Within r2SCAN+rVV10, a surface In atom (bonded to 5 O, and to O of the adsorbate; 1.7 Å below the adsorbate-free surface's top heavy atom; one of 2 alike) beside the adsorbed product of the step O-H* + MoO2Cl2 → O-MoO2Cl* + HCl on hydroxyl-terminated bixbyite In2O3(111) with 3.4 bridging OH groups per square nanometer (at a coverage of 0.56/nm²) (remark: the product may have lower forms) is found to have a shortest In-O bond distance of 2.11 Å, a largest bonded In–O distance of 2.26 Å and a length of the In-O bond to the adsorbed species of 2.32 Å.

Within RPBE//r2SCAN+rVV10, the reaction NH3(g) → N(surface) + 3/2 H2(g) on N-covered Mo(100) at a coverage of 15.2 N atoms/nm², starting from the clean surface (0.79 nm² supercell) (remark: r2SCAN+rVV10 missed its lab check; a rebuilt layer, which a real surface needn't reach; r2SCAN+rVV10's magnetism here may be an artefact) is found to have an average reaction energy from zero to this coverage of -0.16 eV.

Within one-shot HSE06 on r2SCAN+rVV10 orbitals and geometries, an unsupported 5-cation-layer Hf0.5Zr0.5O2 (101) slab cleaved from the tetragonal P42/nmc phase (indices in the a, b, c = 3.6, 3.6, 5.2 Å setting, Hf/Zr alternating plane by plane, after adsorption of 4 H2O per side per 45 Å² cell) (remark: not checked against measurements) is found to have an energy of the uncleaved crystal above the bulk monoclinic phase (space group P21/c) of 125.9 meV per cation.

Within LAK on r2SCAN geometries, an O atom (bonded to 2 In and 2 Zn; 3.62 Å from the defect) at an O vacancy holding two H (charge +2; as one H on metal and a hydroxyl; the missing O was bonded to 4 In; nearest metals In at 1.9 Å, In at 2.2 Å, In at 2.3 Å, In at 2.3 Å and Zn at 3.5 Å) in amorphous indium-zinc oxide (1:1 In:Zn) (remark: such values missed their lab check; a learned potential made the glass) is found to have a C_Q(¹⁷O) of -4.25 MHz.

Within detailed balance with unit sticking on r2SCAN+rVV10//rev-vdW-DF2, Cl(ads) on Cu(111) (remark: the same calculation in rev-vdW-DF2 missed its lab check on binding energies) is found to have a log10 k_des(200 °C) in s⁻¹ of -24.4, a log10 k_des(300 °C) in s⁻¹ of -17.7 and a log10 k_des(400 °C) in s⁻¹ of -12.9.

Within r2SCAN+rVV10, the reaction O-H* + Si2Cl6 → O-Si(SiCl3)Cl2* + HCl (first ligand exchange; SiCl3 = trichlorosilyl) on hydroxylated beta-Ga2O3 (010) surface with 5.8 terminal and 5.8 bridging OH groups per square nanometre (1.37 nm² supercell) is found to have a ΔE_ZPE of the intrinsic activation barrier (adsorbed state → TS) of -0.02 eV, a ZPE correction to the apparent activation barrier, measured from the separated reactants of -0.01 eV, a zero-point vibrational contribution to ΔE_ads in the pre-reaction state of 0.01 eV and a zero-point vibrational energy (ZPVE) correction to the reaction energy between separated reactants and separated products of -0.12 eV.

Within ωB97M-V/SMD//B3LYP-D4 with no outer waters, aqueous-phase [Si(C2O4)2(H2O)2] (octahedral, singlet, ligand bound by 4 carboxyl O; ligand, in any protonation state: oxalate) is found to have a net atomic charge of silicon from intrinsic atomic orbitals of 1.88 e, a mean intrinsic atomic orbital charge per oxalate ligand of -1.23 e, an average IAO charge per water ligand of 0.28 e and a highest IAO charge on any H atom of 0.472 e.

the gas-phase reaction AlMe2(nPr) → AlMe2 + nPr was studied in a collision-limit estimate on CCSD(T)//PBE0-D3(BJ) (remark: not checked against measurements), where its upper-limit estimate of log10(k∞ / s⁻¹) at T = 200 °C equals -16.9, its upper-limit estimate of log10(k∞ / s⁻¹) at T = 300 °C equals -10.6 and its upper-limit estimate of log10(k∞ / s⁻¹) at T = 400 °C equals -6.1.

Within DFT-r2SCAN, an O atom (bonded to 3 In at 2.11 to 2.17 Å) in amorphous mixed oxide of indium, gallium and zinc in the atomic proportions 3:1:1 (pristine, quenched model 1) (remark: such values missed their lab check; a learned potential made the glass) is found to have a C_Q(¹⁷O) of 3.85 MHz and an electric field gradient asymmetry parameter of 0.28.

gaseous Hf(C5H5)2(CH3Se)2 (CH3Se has SMILES C[Se-]) (from the crystal with space group P41212, 4 formula units per primitive cell) was studied in rev-vdW-DF2, where its dipole moment equals 2.58 D, its lowest harmonic vibrational wavenumber equals 44 cm⁻¹, its average Hf–Se bond length equals 2.607 Å and its average Hf–C bond length equals 2.498 Å.

The etch step *Ti + *OH + HBr(g) → *Ti-Br + H2O(g) (HBr turning OH into H2O) on anatase TiO2(001) with 4.7 terminal OH groups per nm², hydroxylated (1.28 nm² supercell) was studied in rev-vdW-DF2//r2SCAN+rVV10 (remark: not checked against measurements; a barrierless path may exist; a better way to the gas may need less; a higher saddle may lie on the way; the saddle covers only a later part of the step), where its largest cumulative energy rise from any state to a later one on the reaction and desorption pathway equals 1.68 eV.

the gas-phase dissociative ionization e⁻ + SiH(SH) → Si(SH) + H⁺ + 2 e⁻ was studied in PBE0-D3(BJ)//ωB97X-D3(BJ) (remark: not checked against measurements), where its thermochemical threshold at 0 K equals 16.67 eV.

The reaction Ru(tmm)(CO)3 → Ru(tmm)(CO)2* + CO (Ru(tmm)(CO)3 = tricarbonyl(trimethylenemethane)ruthenium) at a full inhibitor layer of butanethiol (bound by BuSH + OH* → C4H9S* + H2O; 3.3 per nm²), less one molecule per cell, on amorphous HfO2 with 6.7 OH per nm² (1.19 nm² cell, gas at 10 Pa) was studied in transition-state theory on r2SCAN+rVV10 (remark: not checked against measurements; a higher saddle may lie on the way; a spectator ligand has slipped on or left its metal; an unconfirmed saddle; one patch of a glass that a learned potential made; with estimated vibrations), where its log10 of the forward prefactor in s⁻¹ at 250 °C, with the adsorbed state as the initial state equals 13.2.

Within HSE06 ΔSCF, a Hf atom (bonded to 6 O at 2.01 to 2.14 Å; 1.6 Å into the orthorhombic HfO2 from the interface) in a stack of layer of (100)-oriented o-HfO2 with an amorphous Al2O3 underlayer (remark: atoms' shifts narrowly missed their lab check; one small model of the interface; the frozen core made Hf's shifts 21% too large in test molecules) is found to have a shift in hafnium 4f binding energy from the average for atoms inside the orthorhombic-phase HfO2 of -0.30 eV.

gaseous SeBr(NH2) (name: amidobromoselenium) was studied in binary-encounter-Bethe (BEB) theory on Hartree-Fock orbitals with an ωB97M-V threshold (remark: not checked against measurements), where its total electron ionization cross section at 70 eV equals 10.5 Å², its total electron ionization cross section at 100 eV equals 9.91 Å², its total electron ionization cross section at 200 eV equals 7.53 Å², its total electron ionization cross section at 500 eV equals 4.27 Å² and its total electron ionization cross section at 1000 eV equals 2.55 Å².

Within r2SCAN+rVV10, the etch step *RuCl3 + *Cl → RuCl4(g) (the Ru is an adatom, and takes Cl from the terrace) on Ru(0001) at a terrace loading of 4.0 Cl/nm² (1.01 nm² supercell) (remark: not checked against measurements; a lower path may exist; the saddle may be that of another motion) is found to have an activation barrier of 0.12 eV and a reverse barrier height referenced to the adsorbed products of 0.39 eV.